Simulation summary

SrAcCuSe3 (Cmcm, No. 63)
functional: hybrid DFT (HSE06)
net magnetic moment μ: 0.0 μB/atom

HgZn2Cl6 (C222)
functional: r2SCAN+rVV10
net magnetic moment μ: 0.0 μB/atom

SrRe2P2 (I4/mmm, No. 139)
functional: DFT (PBE)
net magnetic moment μ: 0.0 μB/atom

BaFe2O4 (Ama2, No. 40)
functional: r2SCAN+U+rVV10
net magnetic moment μ: 0.0 μB/atom

KCuNi2S4 (I-4m2)
functional: DFT (r2SCAN)
net magnetic moment μ: 0.0 μB/atom

LuCoSb (F-43m, No. 216)
functional: DFT (r2SCAN)
net magnetic moment μ: 0.0 μB/atom

Mn5O4F2 (C2, No. 5)
functional: r2SCAN+U
net magnetic moment μ: 0.0 μB/atom

K2Mn3F6 (C2/m, No. 12)
functional: r2SCAN+U
net magnetic moment μ: 0.0 μB/atom

Ag5Fe3In2S10 (Pmm2)
functional: DFT (r2SCAN)
net magnetic moment μ: 0.0 μB/atom

Pt2Te3 (P21/m)
functional: r2SCAN+D4
net magnetic moment μ: 0.0 μB/atom

La2Pt2Sn (P4/mbm, No. 127)
functional: DFT (r2SCAN)
net magnetic moment μ: 0.0 μB/atom

Ca2BeN2 (Ibam, No. 72)
functional: HSEsol
net magnetic moment μ: 0.0 μB/atom